{"formula": "ScPtZn4", "sg": "P6/mmm", "xc": "r²SCAN", "reflectance (450 nm) [%]": 43, "reflectance (550 nm) [%]": 57, "reflectance (633 nm) [%]": 63, "reflectance (650 nm) [%]": 63}
{"formula": "Mg4AuBi", "sg": "Pmc21", "xc": "r²SCAN", "reflectance (450 nm) [%]": 64, "reflectance (550 nm) [%]": 63, "reflectance (633 nm) [%]": 58, "reflectance (650 nm) [%]": 59}
{"formula": "Ag2Zn4Ga", "sg": "C2/m", "xc": "r²SCAN", "reflectance (450 nm) [%]": 71, "reflectance (550 nm) [%]": 70, "reflectance (633 nm) [%]": 71, "reflectance (650 nm) [%]": 71}
{"formula": "Ti2NiAs", "sg": "P21/m", "xc": "r²SCAN", "reflectance (450 nm) [%]": 51, "reflectance (550 nm) [%]": 50, "reflectance (633 nm) [%]": 50, "reflectance (650 nm) [%]": 50}